Relaxed structures from a DFT study of an In vacancy near the interface of Al2O3 on In-terminated InP(001)

They can include metastable forms and reference structures, such as a clean host or a free molecule. Learned potentials proposed many of the starting structures, and made any amorphous part.

A periodic cell (Al58H2In55O98P48, charge +2, net moment 1 μB), relaxed in r2SCAN:
261
Lattice="11.8136 0 0 0 11.8136 0 0.3338 0.4991 31.6408" pbc="T T T"
In 0.486 0.176 0.048
In 8.954 3.075 0.128
O 7.853 10.891 0.112
In 2.721 3.346 0.215
In 11.484 6.308 0.159
In 6.023 0.078 0.418
In 8.889 9.259 0.874
In 2.897 9.114 0.983
P 4.476 4.813 1.552
P 7.371 1.82 1.7
P 10.24 4.677 1.698
P 1.503 1.753 1.819
P 7.274 7.526 1.761
P 10.608 10.818 1.845
P 1.316 7.448 1.854
P 4.503 10.675 2.036
In 5.857 3.334 3.124
In 8.922 0.339 3.176
In 11.779 3.236 3.17
In 3.036 6.136 3.223
In 8.808 6.138 3.24
In 11.817 9.155 3.303
In 2.921 0.362 3.377
In 5.94 9.033 3.351
P 4.504 1.82 4.722
P 10.324 1.805 4.748
P 1.504 4.671 4.674
P 10.313 7.634 4.718
P 7.462 10.611 4.689
P 7.324 4.707 4.756
P 4.374 7.671 4.817
P 1.492 10.611 4.819
In 5.936 0.257 6.138
In 11.853 6.178 6.137
In 11.763 0.275 6.218
In 2.952 3.212 6.164
In 8.848 3.257 6.192
In 5.916 6.232 6.236
In 8.884 9.134 6.207
In 2.963 9.198 6.317
P 10.338 4.74 7.645
P 7.408 1.69 7.692
P 1.465 1.782 7.668
P 4.385 4.715 7.676
P 1.469 7.653 7.691
P 7.381 7.729 7.747
P 10.303 10.608 7.75
P 4.46 10.733 7.772
In 6.125 3.439 8.922
In 11.78 3.244 9.112
In 8.923 6.232 9.139
In 2.92 0.395 9.225
In 2.944 6.199 9.165
In 11.821 9.123 9.169
In 5.894 9.211 9.228
In 8.853 0.273 9.26
P 10.423 1.702 10.643
P 1.457 4.7 10.587
P 7.478 4.682 10.626
P 4.489 7.601 10.621
P 1.526 10.598 10.635
P 10.37 7.647 10.688
P 7.323 10.681 10.866
In 2.877 3.12 11.965
In 3.023 9.099 12.038
P 5.993 0.229 12.078
In 8.887 3.11 12.083
In 5.978 6.131 12.093
In 11.837 6.125 12.178
In 8.871 9.066 12.204
In 11.844 11.993 12.155
P 4.725 10.627 13.329
P 7.353 1.473 13.425
P 4.511 4.505 13.396
P 1.522 1.7 13.561
P 10.365 4.566 13.626
P 7.457 7.515 13.638
P 1.57 7.637 13.601
P 10.362 10.524 13.613
In 3.115 11.994 14.839
In 3.123 6.057 14.897
In 5.932 3.068 14.98
In 6.041 9.143 14.998
In 8.945 0.246 15.104
In 11.716 8.948 15.114
In 11.722 3.015 15.184
In 8.973 6.069 15.179
P 1.813 4.396 16.331
P 1.454 10.653 16.277
P 4.759 1.297 16.394
P 4.582 7.549 16.436
P 7.441 4.472 16.549
P 7.336 10.694 16.496
P 10.481 1.441 16.716
P 10.535 7.377 16.72
In 2.91 9.059 17.535
In 3.145 2.638 17.64
In 8.9 9.05 17.573
In 6.385 6.371 17.888
In 8.914 2.879 18.099
In 1.519 5.704 18.364
O 1.432 7.76 18.353
In 6.116 12.067 18.477
O 7.303 8.061 18.575
In 0.995 11.72 18.599
O 1.552 1.913 18.823
O 7.776 1.37 19.144
O 4.399 3.322 19.129
H 9.522 4.022 19.242
O 2.662 10.371 19.174
O 8.552 10.226 19.369
O 3.275 5.961 19.647
O 4.348 0.707 19.731
O 5.585 10.21 19.771
O 0.71 4.571 19.919
O 5.989 5.857 19.911
Al 0.817 8.337 19.865
O 11.14 9.233 19.923
Al 7.094 9.258 19.884
Al 4.571 4.805 19.981
Al 1.099 2.853 20.251
Al 10.008 10.692 20.338
Al 3.96 10.875 20.296
O 11.587 11.663 20.252
Al 4.371 2.232 20.755
O 11.788 7.064 20.825
Al 7.925 1.431 20.953
O 11.371 2.456 20.986
O 2.241 8.358 20.969
O 6.222 2.204 21.115
O 2.573 2.911 21.23
Al 3.048 6.833 21.17
O 9.497 0.479 21.314
Al 0.4 5.493 21.398
O 7.103 8.239 21.372
Al 6.166 6.71 21.504
O 4.7 4.033 21.568
Al 10.787 8.415 21.616
O 8.491 3.074 21.694
O 9.457 9.667 21.708
Al 11.33 0.803 21.849
O 3.146 10.659 21.938
Al 10.215 3.26 22.112
Al 6.686 3.675 22.13
O 2.078 5.644 22.103
O 4.509 6.909 22.093
O 7.255 11.958 22.12
O 4.24 1.155 22.334
O 10.84 4.916 22.35
O 6.872 5.449 22.532
Al 2.097 9.287 22.531
O 1.206 0.913 22.559
Al 3.019 4.066 22.59
O 9.723 7.419 22.646
O 0.275 9.145 22.628
Al 8.329 8.624 22.726
Al 5.91 1.063 22.824
Al 8.893 11.509 23.011
Al 2.813 12.121 23.008
O 10.777 11.509 23.264
O 10.929 2.31 23.425
O 6.434 2.682 23.572
Al 10.153 6.032 23.63
O 1.542 3.746 23.743
O 2.796 8.096 23.696
O 4.087 4.747 23.867
O 8.431 10.017 23.914
Al 0.995 2.051 23.964
Al 3.733 6.558 23.99
O 7.504 7.731 24.047
Al 11.74 10.276 23.992
O 8.745 1.14 24.135
Al 7.13 6.036 24.247
O 1.764 10.361 24.187
O 8.844 5.21 24.432
O 2.741 1.25 24.54
O 6.08 0.441 24.587
O 11.635 6.375 24.559
Al 7.252 1.752 24.811
O 5.239 6.857 24.844
Al 1.098 5.118 24.861
Al 10.217 1.647 25.081
Al 2.345 8.969 25.188
Al 8.091 8.975 25.33
O 12.006 1.443 25.409
Al 4.97 4.537 25.384
O 6.703 4.773 25.413
O 2.533 5.98 25.361
O 10.938 9.587 25.396
O 6.292 9.587 25.608
O 9.374 7.616 25.755
Al 8.44 4.15 25.892
Al 11.293 7.789 25.858
O 10.138 3.34 25.956
Al 5.35 8.174 26.046
Al 3.63 1.4 26.069
O 4.552 2.961 26.135
Al 6.018 11.262 26.065
O 7.746 2.522 26.257
O 1.186 8.333 26.332
O 3.666 8.755 26.31
O 0.979 4.297 26.441
O 9.664 0.489 26.48
O 4.504 11.823 26.753
O 8.533 9.747 26.922
Al 10.207 10.545 26.882
Al 0.691 0.996 26.999
O 4.437 5.332 26.992
Al 2.561 5.102 27.139
Al 11.344 3.614 27.232
O 11.042 6.558 27.183
Al 9.274 6.668 27.238
O 6.522 7.467 27.232
O 12.004 11.192 27.227
O 2.331 1.457 27.312
O 8.599 5.067 27.432
O 6.874 12.111 27.411
Al 8.366 1.309 27.591
Al 2.543 8.113 27.71
Al 4.76 3.658 27.894
O 11.483 2.022 28.044
O 1.877 6.453 28.086
Al 5.507 6.342 28.245
Al 7.622 8.878 28.277
O 3.017 3.814 28.373
O 10.767 9.444 28.419
Al 12.039 6.163 28.544
O 4.113 7.577 28.497
Al 5.33 12.186 28.535
O 4.833 2.093 28.635
O 6.114 4.642 28.627
O 6.059 9.704 28.646
O 8.801 7.492 28.671
O 8.544 2.7 28.768
O 11.625 4.459 28.811
O 1.956 9.546 28.827
Al 0.362 10.39 28.763
Al 3.015 1.939 28.94
Al 7.842 4.276 28.899
O 9.164 12.139 29.03
O 3.634 11.968 29.343
Al 10.602 1.255 29.411
Al 5.119 8.57 29.559
Al 9.982 8.417 29.683
O 11.441 7.137 29.804
O 8.445 9.562 29.796
O 6.059 7.103 29.919
O 11.752 11.745 29.884
Al 2.97 10.518 29.957
Al 7.994 11.232 29.993
O 6.396 12.053 30.018
O 1.708 2.194 30.161
Al 0.524 3.528 30.167
O 8.08 4.862 30.609
O 10.875 2.511 30.727
O 4.113 9.382 30.706
H 4.281 3.052 30.896
O 1.231 4.777 31.2
O 10.345 8.45 31.443
O 2.059 10.854 31.42
In 6.758 6.242 31.631

A periodic cell (Al58H2In55O98P48, charge +2, net moment 1 μB), relaxed in r2SCAN:
261
Lattice="11.8136 0 0 0 11.8136 0 0.3338 0.4991 31.6408" pbc="T T T"
In 0.494 0.152 0.051
In 8.963 3.051 0.135
O 7.858 10.867 0.116
In 2.726 3.303 0.202
In 11.499 6.282 0.161
In 6.027 0.049 0.426
In 8.884 9.227 0.866
In 2.908 9.085 0.985
P 4.492 4.75 1.546
P 7.388 1.784 1.702
P 10.264 4.643 1.701
P 1.523 1.716 1.83
P 7.285 7.484 1.761
P 10.619 10.781 1.838
P 1.335 7.406 1.851
P 4.52 10.633 2.047
In 5.87 3.28 3.138
In 8.939 0.302 3.183
In 11.792 3.194 3.186
In 3.043 6.067 3.213
In 8.822 6.096 3.243
In 11.828 9.116 3.294
In 2.944 0.325 3.391
In 5.953 8.981 3.366
P 4.526 1.771 4.74
P 1.534 4.606 4.687
P 7.365 4.636 4.744
P 10.34 7.582 4.71
P 7.486 10.564 4.675
P 10.349 1.756 4.752
P 4.408 7.558 4.794
P 1.515 10.549 4.803
In 11.871 6.12 6.145
In 5.981 0.214 6.166
In 11.807 0.239 6.217
In 2.993 3.173 6.219
In 8.862 3.194 6.228
In 8.906 9.093 6.198
In 5.927 6.107 6.253
In 2.978 9.084 6.267
P 1.53 1.68 7.684
P 7.429 1.672 7.694
P 4.47 4.605 7.731
P 10.399 4.659 7.653
P 1.498 7.574 7.687
P 7.43 7.618 7.679
P 4.5 10.562 7.667
P 10.352 10.55 7.715
In 11.86 3.172 9.137
In 8.933 6.146 9.128
In 3.016 0.204 9.174
In 8.856 0.212 9.224
In 5.956 3.107 9.213
In 2.984 6.107 9.16
In 5.943 9.096 9.179
In 11.837 9.063 9.166
P 10.411 1.686 10.616
P 1.514 4.642 10.633
P 7.477 4.647 10.583
P 4.486 7.561 10.605
P 1.52 10.527 10.609
P 4.489 1.621 10.685
P 10.388 7.583 10.659
P 7.362 10.553 10.691
In 11.881 0.204 12.106
In 2.999 3.142 12.091
In 8.986 3.229 12.067
In 6.018 6.126 12.069
In 3.049 9.094 12.077
In 8.863 9.071 12.112
In 11.897 6.13 12.165
P 4.673 10.669 13.195
P 4.548 4.613 13.504
P 10.337 10.564 13.543
P 1.52 1.713 13.583
P 7.57 1.817 13.604
P 1.566 7.643 13.606
P 7.451 7.572 13.619
P 10.444 4.635 13.65
In 3.147 11.95 14.778
In 3.131 6.127 14.949
In 5.933 9.227 14.884
In 11.745 9.05 15.035
In 8.946 0.274 15.082
In 5.992 3.186 15.059
In 8.954 6.098 15.142
In 11.745 3.011 15.182
P 1.833 4.402 16.34
P 1.442 10.71 16.291
P 4.782 1.326 16.351
P 7.256 10.754 16.439
P 4.585 7.623 16.461
P 7.481 4.57 16.636
P 10.463 7.546 16.62
P 10.466 1.476 16.724
In 2.874 9.086 17.534
In 8.846 9.155 17.582
In 3.162 2.62 17.654
In 6.38 6.457 17.915
In 8.933 2.916 18.136
O 1.405 7.751 18.349
In 1.574 5.694 18.384
In 6.1 0.312 18.482
O 7.308 8.133 18.614
In 0.994 11.73 18.622
O 1.554 1.926 18.836
O 4.406 3.341 19.138
O 7.774 1.406 19.158
O 2.656 10.386 19.189
H 9.579 4.029 19.287
O 8.549 10.295 19.378
O 4.323 0.74 19.728
O 3.298 5.981 19.665
O 5.591 10.267 19.798
O 0.722 4.585 19.934
O 5.999 5.891 19.932
Al 0.806 8.336 19.866
Al 7.094 9.317 19.927
O 11.139 9.251 19.932
Al 4.594 4.824 19.989
Al 1.104 2.867 20.263
Al 3.954 10.903 20.303
O 11.591 11.681 20.279
Al 10.017 10.717 20.355
Al 4.367 2.251 20.767
O 11.775 7.074 20.834
Al 7.926 1.445 20.966
O 11.375 2.473 20.998
O 2.232 8.362 20.971
O 6.219 2.21 21.131
O 2.579 2.925 21.242
Al 3.053 6.847 21.188
O 9.499 0.499 21.333
Al 0.399 5.506 21.408
O 7.095 8.272 21.398
Al 6.169 6.734 21.527
O 4.709 4.049 21.576
Al 10.784 8.428 21.623
O 8.488 3.088 21.709
O 9.449 9.68 21.709
Al 11.33 0.825 21.874
O 3.143 10.666 21.944
Al 10.216 3.274 22.121
Al 6.684 3.689 22.144
O 2.08 5.657 22.113
O 4.51 6.925 22.114
O 7.258 11.965 22.13
O 4.24 1.157 22.339
O 10.841 4.928 22.363
O 6.873 5.464 22.547
Al 2.094 9.293 22.534
O 1.21 0.924 22.572
Al 3.021 4.081 22.598
O 0.272 9.157 22.635
O 9.725 7.435 22.659
Al 8.331 8.638 22.742
Al 5.91 1.071 22.829
Al 8.893 11.521 23.024
Al 2.814 12.123 23.018
O 10.776 11.518 23.282
O 10.933 2.31 23.428
O 6.429 2.692 23.585
Al 10.155 6.046 23.643
O 2.794 8.103 23.702
O 1.546 3.755 23.752
O 4.092 4.754 23.877
O 8.438 10.027 23.93
Al 1.007 2.059 23.977
Al 3.741 6.568 24.004
Al 11.742 10.283 24.003
O 8.744 1.152 24.145
O 7.513 7.739 24.063
O 1.767 10.37 24.194
Al 7.131 6.045 24.263
O 8.849 5.218 24.443
O 6.081 0.446 24.592
O 2.747 1.253 24.55
O 11.643 6.383 24.566
Al 7.249 1.759 24.822
Al 1.104 5.127 24.871
O 5.249 6.866 24.854
Al 10.224 1.646 25.084
Al 2.35 8.978 25.194
Al 8.101 8.977 25.344
O 12.013 1.449 25.417
Al 4.979 4.525 25.387
O 6.709 4.773 25.421
O 2.54 5.985 25.372
O 10.945 9.587 25.404
O 6.303 9.588 25.621
O 9.386 7.616 25.764
Al 8.448 4.149 25.896
Al 11.304 7.792 25.867
O 10.145 3.337 25.958
Al 3.638 1.394 26.078
O 4.564 2.952 26.139
Al 5.36 8.177 26.061
Al 6.025 11.262 26.068
O 7.749 2.523 26.268
O 1.195 8.335 26.339
O 3.675 8.762 26.311
O 0.988 4.297 26.447
O 9.673 0.486 26.482
O 4.511 11.815 26.761
O 8.546 9.743 26.936
Al 10.217 10.542 26.891
Al 0.7 0.993 27.005
O 4.448 5.322 26.995
Al 2.573 5.097 27.145
Al 11.351 3.608 27.234
O 11.056 6.552 27.186
Al 9.288 6.66 27.243
O 6.541 7.461 27.237
O 12.013 11.189 27.231
O 2.341 1.45 27.32
O 8.613 5.06 27.439
O 6.882 12.107 27.414
Al 8.376 1.301 27.594
Al 2.556 8.109 27.71
Al 4.772 3.649 27.897
O 11.492 2.017 28.049
O 1.892 6.449 28.092
Al 5.524 6.33 28.245
Al 7.641 8.866 28.288
O 3.029 3.807 28.378
O 10.783 9.433 28.423
Al 12.054 6.154 28.546
O 4.133 7.572 28.487
Al 5.341 12.179 28.541
O 4.844 2.084 28.636
O 6.13 4.629 28.626
O 8.819 7.48 28.679
O 6.083 9.692 28.664
O 8.567 2.687 28.773
O 11.634 4.452 28.814
O 1.97 9.54 28.828
Al 0.377 10.382 28.764
Al 3.028 1.93 28.947
Al 7.859 4.261 28.902
O 9.173 12.123 29.031
Al 10.607 1.245 29.412
O 3.647 11.959 29.353
Al 5.134 8.555 29.564
Al 10.005 8.402 29.689
O 11.462 7.127 29.807
O 8.468 9.547 29.809
O 6.065 7.081 29.923
O 11.762 11.736 29.885
Al 2.984 10.505 29.962
Al 8.003 11.216 29.996
O 6.408 12.045 30.022
O 1.717 2.182 30.166
Al 0.529 3.513 30.167
O 8.094 4.84 30.612
O 10.884 2.496 30.73
O 4.124 9.364 30.706
H 4.286 3.01 30.883
O 1.243 4.755 31.201
O 2.071 10.832 31.425
O 10.36 8.425 31.451
In 6.764 6.208 31.632

A periodic cell (Al58H2In55O98P48, charge +3), relaxed in r2SCAN:
261
Lattice="11.8136 0 0 0 11.8136 0 0.3338 0.4991 31.6408" pbc="T T T"
In 0.37 0.113 -0.001
In 6.385 5.565 0.013
O 7.515 10.602 0.033
In 2.683 3.164 0.226
In 11.598 6.152 0.191
In 5.92 0.058 0.341
In 8.98 3.03 0.264
In 8.787 9.088 0.629
In 2.85 9.068 0.896
P 4.439 4.631 1.535
P 7.344 1.695 1.687
P 7.24 7.379 1.706
P 10.482 10.661 1.701
P 1.43 1.608 1.812
P 10.285 4.601 1.769
P 1.357 7.369 1.847
P 4.455 10.596 1.992
In 8.894 0.187 3.128
In 5.832 3.183 3.126
In 11.764 3.097 3.21
In 3.038 6.005 3.192
In 8.774 6.047 3.223
In 11.731 9.059 3.196
In 5.894 8.907 3.263
In 2.862 0.226 3.36
P 7.418 10.475 4.628
P 4.444 1.691 4.709
P 10.282 1.657 4.735
P 1.502 4.553 4.678
P 7.31 4.579 4.727
P 10.29 7.535 4.688
P 4.386 7.499 4.775
P 1.401 10.473 4.768
In 5.918 0.135 6.079
In 11.822 6.064 6.1
In 11.734 0.161 6.205
In 2.949 3.11 6.188
In 8.822 3.137 6.171
In 5.881 6.035 6.236
In 2.89 8.997 6.181
In 8.844 9.03 6.155
P 7.353 1.618 7.634
P 10.338 4.612 7.645
P 4.413 10.498 7.591
P 1.474 1.623 7.681
P 4.42 4.525 7.749
P 1.427 7.522 7.681
P 7.362 7.581 7.688
P 10.242 10.506 7.734
In 11.82 3.132 9.094
In 2.912 6.035 9.114
In 8.89 6.122 9.092
In 5.819 9.039 9.099
In 11.747 9.002 9.12
In 2.944 11.908 9.093
In 8.748 0.19 9.171
In 5.918 3.016 9.167
P 10.339 1.617 10.625
P 1.479 4.572 10.65
P 7.394 4.601 10.594
P 4.418 7.5 10.581
P 1.422 10.497 10.583
P 4.523 1.403 10.717
P 10.284 7.59 10.687
P 7.111 10.631 10.718
In 9.212 3.461 11.86
In 2.939 9.018 11.956
In 11.865 0.191 12.11
In 3.001 3.072 12.073
In 11.867 6.133 12.129
In 5.998 6.155 12.054
In 8.767 9.13 12.105
P 5.886 11.994 12.062
P 4.533 10.611 13.224
P 4.525 4.615 13.467
P 1.472 1.725 13.579
P 1.516 7.649 13.608
P 7.406 7.595 13.609
P 10.305 10.573 13.552
P 10.401 4.667 13.715
In 3.052 12.014 14.83
In 3.095 6.156 14.933
In 5.987 9.255 14.913
In 11.678 8.991 15.082
In 11.793 3.079 15.201
In 8.926 6.213 15.161
In 5.648 3.489 15.399
In 9.242 11.924 15.397
P 4.802 1.319 16.34
P 1.4 10.693 16.305
P 1.904 4.402 16.375
P 4.577 7.668 16.435
P 7.304 10.79 16.466
P 7.477 4.633 16.675
P 10.495 7.464 16.727
P 10.562 1.605 16.843
In 2.864 9.098 17.553
In 8.879 9.13 17.621
In 3.186 2.582 17.725
In 6.342 6.523 17.953
In 8.93 2.984 18.218
In 1.6 5.713 18.404
O 1.405 7.768 18.363
In 6.141 0.334 18.519
O 7.278 8.193 18.628
In 0.994 11.736 18.658
O 1.573 1.926 18.877
O 4.447 3.385 19.139
O 7.81 1.433 19.169
O 2.7 10.439 19.162
H 9.555 4.166 19.301
O 8.56 10.316 19.399
O 4.325 0.799 19.686
O 3.33 6.025 19.679
O 5.616 10.336 19.817
O 0.749 4.599 19.939
Al 0.77 8.327 19.877
O 11.105 9.251 19.948
Al 4.614 4.857 20.014
O 6.014 5.932 19.955
Al 7.108 9.362 19.969
Al 1.125 2.883 20.301
Al 3.966 10.964 20.306
O 11.602 11.679 20.311
Al 10.017 10.736 20.393
Al 4.388 2.28 20.787
O 11.755 7.08 20.852
Al 7.95 1.45 20.991
O 11.37 2.496 20.979
O 2.218 8.387 20.95
O 6.236 2.204 21.129
Al 3.079 6.896 21.209
O 9.51 0.514 21.342
O 2.616 2.978 21.259
Al 0.43 5.523 21.416
O 7.111 8.303 21.426
O 4.759 4.066 21.589
Al 6.19 6.765 21.564
Al 10.763 8.437 21.647
O 8.5 3.103 21.699
O 9.438 9.71 21.765
Al 11.323 0.863 21.901
O 3.131 10.697 21.914
Al 10.224 3.298 22.121
Al 6.692 3.693 22.147
O 2.104 5.693 22.105
O 4.538 6.999 22.141
O 7.269 11.951 22.123
O 4.253 1.139 22.312
O 10.872 4.94 22.356
O 6.92 5.471 22.541
Al 2.075 9.334 22.497
O 1.216 0.973 22.553
Al 3.051 4.141 22.635
O 0.26 9.178 22.629
O 9.716 7.442 22.694
Al 5.922 1.068 22.82
Al 8.321 8.648 22.804
Al 2.803 12.14 23.022
Al 8.881 11.499 23.059
O 10.762 11.542 23.303
O 10.942 2.312 23.407
O 6.449 2.687 23.578
Al 10.223 6.05 23.646
O 2.762 8.151 23.682
O 1.568 3.799 23.769
O 4.135 4.872 23.861
Al 1.029 2.093 23.981
O 8.396 10.015 24.003
Al 11.73 10.305 23.996
O 8.741 1.158 24.149
Al 3.749 6.668 24.054
O 7.474 7.714 24.094
O 1.756 10.462 24.126
Al 7.319 5.99 24.232
O 8.939 5.158 24.417
O 2.76 1.339 24.515
O 6.085 0.432 24.556
O 11.696 6.401 24.559
Al 7.243 1.757 24.832
Al 1.138 5.146 24.917
Al 10.242 1.627 25.076
O 5.134 6.899 25.095
Al 2.325 9.088 25.14
O 12.029 1.451 25.405
Al 5.001 4.783 25.423
O 6.77 4.831 25.432
O 2.585 5.989 25.425
Al 8.044 8.932 25.432
O 10.954 9.581 25.387
O 9.41 7.557 25.775
O 6.274 9.567 25.787
O 10.176 3.316 25.936
Al 8.495 4.11 25.907
Al 11.332 7.805 25.867
Al 5.948 11.273 26.027
Al 3.617 1.549 26.058
O 4.529 3.132 26.113
O 3.626 9.014 26.246
O 7.746 2.508 26.294
O 1.215 8.364 26.277
Al 5.267 8.207 26.353
O 9.68 0.448 26.462
O 1.006 4.345 26.495
O 4.476 11.943 26.711
Al 10.264 10.517 26.899
Al 0.682 1.039 27.025
O 8.627 9.679 26.993
O 4.53 5.42 27.124
Al 2.633 5.164 27.176
O 11.157 6.56 27.185
O 12.03 11.215 27.21
O 2.316 1.569 27.297
Al 11.348 3.639 27.254
Al 9.388 6.602 27.265
O 6.776 7.476 27.327
O 6.829 12.085 27.362
O 8.742 4.985 27.457
Al 8.367 1.186 27.566
Al 2.577 8.257 27.627
Al 4.806 3.73 27.887
O 11.454 2.045 28.056
O 2.037 6.567 28.105
O 4.421 7.87 28.15
Al 5.739 6.301 28.254
O 3.058 3.894 28.409
Al 7.905 8.739 28.379
O 10.898 9.365 28.389
Al 5.298 0.507 28.48
Al 0.375 6.181 28.538
O 4.821 2.176 28.6
O 6.291 4.571 28.57
O 8.795 2.585 28.75
O 11.663 4.498 28.828
O 9.014 7.357 28.767
O 1.995 9.616 28.761
Al 0.38 10.446 28.768
Al 3.004 2.021 28.934
Al 7.998 4.153 28.916
O 6.507 9.678 29.033
O 9.028 11.992 29.003
O 3.631 12.025 29.29
Al 10.37 1.328 29.366
Al 5.262 8.578 29.574
Al 10.234 8.313 29.74
O 11.715 7.17 29.827
O 11.634 11.794 29.832
O 8.778 9.463 29.917
Al 3.002 10.558 29.897
Al 7.771 10.985 29.882
O 6.337 12.146 29.933
O 5.926 6.968 29.958
O 1.694 2.206 30.149
Al 0.476 3.497 30.176
O 8.111 4.728 30.63
O 4.126 9.373 30.599
O 10.828 2.502 30.743
H 4.263 2.825 30.945
O 1.227 4.708 31.233
O 2.026 10.831 31.326
O 10.435 8.202 31.534
